Computed values

We ran MACE-MPA-0 (machine-learned potential) on monoclinic BiLiO3 in C2/m and found that its formation energy is -1.3 eV/atom.